{"compound": "rutile TiO2 with 2 Ti replaced by Al and 1 oxygen vacancy in a supercell of 8 formula units", "system": "lowest arrangement found, (001) film at 0% biaxial strain, space group Cm, the ideal rutile cell's axes a ≤ b", "method": "PBEsol on r2SCAN+rVV10 geometries", "remark": "this method missed its lab check", "clamped-ion permittivity ε∞,a": 5.57, "optical dielectric constant along the b axis": 5.57, "ε∞ along c": 6.51}
{"compound": "TiO2 in the rutile structure with Al on 1 of the Ti sites and Li on 1 of the interstitial sites in 8 formula units", "system": "lowest arrangement found, stress-free, space group P1, the ideal rutile cell's axes a ≤ b", "method": "DFT (LDA)", "remark": "the same calculation in PBEsol on the r2SCAN+rVV10 structure missed its lab check", "clamped-ion permittivity ε∞,a": 6.41, "optical dielectric constant along the b axis": 6.55, "ε∞ along c": 7.61}
{"compound": "Ruddlesden-Popper Sr3Ti2O7 with 1 La for Sr and 1 Al for Ti in 2 formula units", "system": "lowest arrangement found, stress-free, space group Pm, the ideal Ruddlesden-Popper cell's axes a ≤ b", "method": "DFT (LDA)", "remark": "the same calculation in PBEsol on the r2SCAN+rVV10 structure missed its lab check; its symmetry isn't settled", "clamped-ion permittivity ε∞,a": 5.19, "optical dielectric constant along the b axis": 5.19, "ε∞ along c": 5.09}
{"compound": "a (110) superlattice of perovskite SrTiO3 and BaZrO3", "system": "2 and 2 cation planes in turn, stress-free, space group P2, pseudocubic axes a ≤ b", "method": "PBEsol on r2SCAN+rVV10 geometries", "remark": "this method missed its lab check; its symmetry isn't settled", "clamped-ion permittivity ε∞,a": 5.37, "optical dielectric constant along the b axis": 5.38, "ε∞ along c": 4.99}
{"compound": "rock-salt MgO supercell with 2 of its 16 Mg atoms replaced by Sr", "system": "one quasi-random cell, stress-free, space group Fmmm, pseudocubic axes a ≤ b ≤ c", "method": "DFT (LDA)", "remark": "the same calculation in PBEsol on the r2SCAN+rVV10 structure missed its lab check", "clamped-ion permittivity ε∞,a": 3.35, "optical dielectric constant along the b axis": 3.35, "ε∞ along c": 3.35}
{"compound": "rutile TiO2 with 1 Ge for Ti in 8 formula units", "system": "(101) film clamped to the lattice of MoO2, space group P1, the ideal rutile cell's axes", "method": "DFT (LDA)", "remark": "the same calculation in PBEsol on the r2SCAN+rVV10 structure missed its lab check", "clamped-ion permittivity ε∞,a": 6.04, "optical dielectric constant along the b axis": 6.34, "ε∞ along c": 8.00}
{"compound": "PbTiO3 with the perovskite structure", "system": "(001) film at +2% biaxial strain, space group Amm2, pseudocubic axes a ≤ b", "method": "PBEsol on r2SCAN+rVV10 geometries", "remark": "this method missed its lab check", "clamped-ion permittivity ε∞,a": 7.07, "optical dielectric constant along the b axis": 7.07, "ε∞ along c": 7.49}
{"compound": "perovskite CaTiO3", "system": "(001) film at +1% biaxial strain, space group P21, pseudocubic axes a ≤ b", "method": "DFT (LDA)", "remark": "the same calculation in PBEsol on the r2SCAN+rVV10 structure missed its lab check; its symmetry isn't settled", "clamped-ion permittivity ε∞,a": 6.29, "optical dielectric constant along the b axis": 6.31, "ε∞ along c": 6.33}
{"compound": "rutile TiO2 with 1 Ti replaced by Al and 1 by Ta in a supercell of 8 formula units", "system": "lowest arrangement found, (110) film at +2% biaxial strain, space group P1, the ideal rutile cell's axes a ≤ b", "method": "DFT (LDA)", "remark": "the same calculation in PBEsol on the r2SCAN+rVV10 structure missed its lab check; for one orientation of the dopants", "clamped-ion permittivity ε∞,a": 6.51, "optical dielectric constant along the b axis": 6.51, "ε∞ along c": 7.54}
{"compound": "(110)-oriented SrTiO3/CaZrO3 perovskite superlattice", "system": "1 and 1 cation planes in turn, stress-free, space group Ccc2, pseudocubic axes a ≤ b", "method": "DFT (LDA)", "remark": "the same calculation in PBEsol on the r2SCAN+rVV10 structure missed its lab check", "clamped-ion permittivity ε∞,a": 5.13, "optical dielectric constant along the b axis": 5.13, "ε∞ along c": 4.87}
{"compound": "perovskite (SrTiO3)_8 containing 6 substitutional Ca at Sr positions", "system": "one quasi-random cell, stress-free, space group P42mc, pseudocubic axes a ≤ b ≤ c", "method": "PBEsol on r2SCAN+rVV10 geometries", "remark": "this method missed its lab check", "clamped-ion permittivity ε∞,a": 6.09, "optical dielectric constant along the b axis": 6.09, "ε∞ along c": 5.69}
{"compound": "Ge-substituted anatase TiO2 (4 Ge on Ti sites per 8 formula units)", "system": "one quasi-random cell, stress-free, space group P2221, the ideal anatase cell's axes a ≤ b", "method": "DFT-PBEsol", "remark": "the same calculation in PBEsol on the r2SCAN+rVV10 structure missed its lab check", "clamped-ion permittivity ε∞,a": 5.32, "optical dielectric constant along the b axis": 5.32, "ε∞ along c": 5.24}
{"compound": "TiO2 crystallized in the anatase phase", "system": "(101) film at 0% biaxial strain, space group I41/amd, the ideal anatase cell's axes", "method": "PBEsol on r2SCAN+rVV10 geometries", "remark": "this method missed its lab check", "clamped-ion permittivity ε∞,a": 6.88, "optical dielectric constant along the b axis": 6.88, "ε∞ along c": 6.29}
{"compound": "TiO2 in the rutile structure with Pb on 1 of the Ti sites and H on 2 of the interstitial sites in 8 formula units", "system": "lowest arrangement found, stress-free, space group Cm, the ideal rutile cell's axes a ≤ b", "method": "DFT (LDA)", "remark": "the same calculation in PBEsol on the r2SCAN+rVV10 structure missed its lab check", "clamped-ion permittivity ε∞,a": 6.56, "optical dielectric constant along the b axis": 7.08, "ε∞ along c": 7.35}
{"compound": "rutile TiO2 with 2 Al for Ti and 1 O vacancy in 12 formula units", "system": "one quasi-random cell, stress-free, space group P1, the ideal rutile cell's axes a ≤ b", "method": "PBEsol on r2SCAN+rVV10 geometries", "remark": "this method missed its lab check", "clamped-ion permittivity ε∞,a": 6.39, "optical dielectric constant along the b axis": 6.36, "ε∞ along c": 7.26}
{"compound": "rutile TiO2 with 2 Ti replaced by Ga and 2 by Sb in a supercell of 8 formula units", "system": "lowest arrangement found, stress-free, space group Cmmm, the ideal rutile cell's axes a ≤ b", "method": "PBEsol on r2SCAN+rVV10 geometries", "remark": "this method missed its lab check", "clamped-ion permittivity ε∞,a": 5.40, "optical dielectric constant along the b axis": 5.40, "ε∞ along c": 6.53}
{"compound": "rutile TiO2–ZrO2 with (001) superlattice ordering", "system": "3 and 3 cation planes in turn, stress-free, space group Amm2, the ideal rutile cell's axes a ≤ b", "method": "PBEsol on r2SCAN+rVV10 geometries", "remark": "this method missed its lab check", "clamped-ion permittivity ε∞,a": 5.91, "optical dielectric constant along the b axis": 5.91, "ε∞ along c": 6.77}
{"compound": "periodically repeated stack of (001)-oriented TiO2 and HfO2 layers on a common anatase lattice", "system": "3 and 1 cation planes in turn, stress-free, space group P-421m, the ideal anatase cell's axes a ≤ b", "method": "DFT (LDA)", "remark": "the same calculation in PBEsol on the r2SCAN+rVV10 structure missed its lab check", "clamped-ion permittivity ε∞,a": 6.23, "optical dielectric constant along the b axis": 6.23, "ε∞ along c": 5.54}
{"compound": "perovskite SrHfO3 with 1 Si for Hf in 8 formula units", "system": "stress-free, space group R-3, pseudocubic axes a ≤ b ≤ c", "method": "DFT-PBEsol", "remark": "the same calculation in PBEsol on the r2SCAN+rVV10 structure missed its lab check", "clamped-ion permittivity ε∞,a": 4.42, "optical dielectric constant along the b axis": 4.42, "ε∞ along c": 4.42}
{"compound": "perovskite (SrTiO3)_4 containing 1 substitutional Zr at Ti positions", "system": "(001) film at +3% biaxial strain, space group P1, pseudocubic axes a ≤ b", "method": "DFT (LDA)", "remark": "the same calculation in PBEsol on the r2SCAN+rVV10 structure missed its lab check; for one orientation of the dopants", "clamped-ion permittivity ε∞,a": 5.30, "optical dielectric constant along the b axis": 5.30, "ε∞ along c": 5.58}
{"compound": "perovskite SrTiO3 with 2 N for O and 1 O vacancy in 4 formula units", "system": "lowest arrangement found, stress-free, space group P1, pseudocubic axes a ≤ b ≤ c", "method": "PBEsol on r2SCAN+rVV10 geometries", "remark": "this method missed its lab check", "clamped-ion permittivity ε∞,a": 5.98, "optical dielectric constant along the b axis": 6.36, "ε∞ along c": 6.20}
{"compound": "a (110) superlattice of perovskite SrTiO3 and BaTiO3", "system": "3 and 1 cation planes in turn, stress-free, space group Pm, pseudocubic axes a ≤ b", "method": "DFT-PBEsol", "remark": "the same calculation in PBEsol on the r2SCAN+rVV10 structure missed its lab check; its symmetry isn't settled", "clamped-ion permittivity ε∞,a": 6.12, "optical dielectric constant along the b axis": 6.12, "ε∞ along c": 6.21}
{"compound": "perovskite SrHfO3 with 2 substitutional Ta_Hf and 1 V_Sr in 8 formula units", "system": "lowest arrangement found, stress-free, space group P1, pseudocubic axes a ≤ b ≤ c", "method": "DFT-PBEsol", "remark": "the same calculation in PBEsol on the r2SCAN+rVV10 structure missed its lab check", "clamped-ion permittivity ε∞,a": 4.54, "optical dielectric constant along the b axis": 4.53, "ε∞ along c": 4.59}
{"compound": "anatase TiO2 with 1 Y for Ti and 1 F for O in 16 formula units", "system": "lowest arrangement found, stress-free, space group Pm, the ideal anatase cell's axes a ≤ b", "method": "DFT-PBEsol", "remark": "the same calculation in PBEsol on the r2SCAN+rVV10 structure missed its lab check", "clamped-ion permittivity ε∞,a": 6.29, "optical dielectric constant along the b axis": 6.47, "ε∞ along c": 5.93}